1. SbTe5 (C2, #5): r²SCAN+D4 theoretical band gap 0.53 eV
2. TaSbO5 (Cc): hybrid DFT (HSE06) theoretical band gap 4.19 eV